Computed values

r²SCAN predicts that CuInSiS4 (I-4) has a volume of 21.8 Å³/atom.